With DFT-r2SCAN, we obtain for MoPt2-type WPt<sub>2</sub> a formation energy of -0.35 eV per atom.
With the RPA on formation and cohesion (on r2SCAN's orbitals), we obtain for orthorhombic CaLa<sub>2</sub>H<sub>8</sub> [Immm] an E<sub>f</sub> (RPA) of -0.62 eV per atom.
Calculations on the (111) surface plane of monoclinic ZrSnO<sub>4</sub> [P2/c] with DFT-r2SCAN yield an ionization energy of 7.20 eV.
With the RPA on formation and cohesion (on r2SCAN's orbitals), we obtain for monoclinic NaAlP [C2/m] an E<sub>f</sub> (RPA) of -0.63 eV per atom and a RPA cohesive energy of 3.15 eV per atom.
With DFT-r2SCAN, we obtain for orthorhombic AcTaO<sub>4</sub> [Cmc2<sub>1</sub>] a magnetic moment of 0.00 μB/atom.
With DFT-r2SCAN, we obtain for hexagonal strontium oxide chloride [P6<sub>3</sub>mc] a magnetic moment of 0.00 μB/atom.
With DFT-r2SCAN, we obtain for orthorhombic Sc<sub>3</sub>Ni<sub>3</sub>Al [Cmcm] a formation energy of -0.53 eV per atom.
Calculations on orthorhombic LiSb<sub>3</sub>O<sub>4</sub>Cl<sub>2</sub> [Amm2] with r2SCAN+rVV10 yield a magnetic moment of 0.00 μB/atom.
Calculations on the (210) surface plane of cubic germanium(II) telluride with r2SCAN+rVV10 (remark: perhaps lowered by a distortion) yield a specific surface energy of 0.41 J m⁻².
With DFT-r2SCAN, we obtain for tetragonal Ni<sub>2</sub>O(PO<sub>4</sub>) [I4<sub>1</sub>/amd] a calculated density of 4.61 g/cm³, an energy relative to competing phases of -5 meV atom⁻¹, an energy of cohesion of 5.07 eV per atom and a density of states at the Fermi level of 0.09 per eV per atom.
With vdW-DF-cx, we obtain for CaInSb [P4/nmm] an atomic volume of 30.1 A^3/atom.
With r2SCAN+rVV10, we obtain for the (100) surface plane of monoclinic HgBiAs [C2/m] a vacuum work function of 4.09 eV.
With DFT-r2SCAN, we obtain for Ni6SiB [P4/mmm] a calculated density of 8.26 g/cm³, an energy relative to competing phases of 185 meV atom⁻¹, an energy of cohesion of 5.00 eV per atom and a density of states at the Fermi level of 0.48 per eV per atom.
Calculations on the (100) surface of calcium ferrite-type CaAl2O4 [Pnma] with DFT-r2SCAN yield an ionization energy of 3.37 eV.
With DFT-r2SCAN, we obtain for trigonal tantalum heminitride [P-3m1] an ε at σ<sub>max</sub> in tension of 24 % and a c-axis ideal tensile strength σ<sub>ideal</sub> of 45.5 GPa.
With r2SCAN+D4, we obtain for monoclinic C<sub>3</sub>N<sub>3</sub>F<sub>3</sub> [C2/c] a formation energy of -0.68 eV per atom.
With DFT-r2SCAN, we obtain for Ba2Sr(AsO4)2 [R-3m] a calculated density of 5.35 g/cm³, an energy relative to competing phases of 9 meV atom⁻¹ and an energy of cohesion of 5.15 eV per atom.
Calculations on the (031) surface plane of orthorhombic Y<sub>3</sub>Pd [Pnma] with DFT-r2SCAN yield a vacuum work function of 3.34 eV.
Calculations on tetragonal Na<sub>2</sub>MnGeS<sub>4</sub> [I-4] with the RPA on the spins' coupling (on r2SCAN+U's orbitals) (remark: too small to rank the orders) yield a FM stabilisation energy in the random-phase approximation (RPA) of -2 meV per magnetic atom.
Calculations on hexagonal Gd<sub>2</sub>Fe<sub>2</sub>I [P6<sub>3</sub>/mmc] with DFT-r2SCAN yield a formation energy of -0.45 eV per atom.
With DFT-r2SCAN, we obtain for Ge6 Mn6 Y1 [P6/mmm, #191] a K<sub>0</sub> of 133 GPa.
Calculations on scheelite-type zirconium orthogermanate with DFT-r2SCAN yield a formation energy of -2.80 eV per atom.
Calculations on triclinic Na<sub>4</sub>WO<sub>5</sub> [P-1] with DFT-r2SCAN yield a calculated density of 4.98 g/cm³, an energy relative to competing phases of -131 meV atom⁻¹ and an energy of cohesion of 4.82 eV per atom.
Calculations on the (010) surface plane of monoclinic Fe<sub>13</sub>Co<sub>2</sub> [C2/m] with DFT-r2SCAN yield a vacuum work function of 4.91 eV.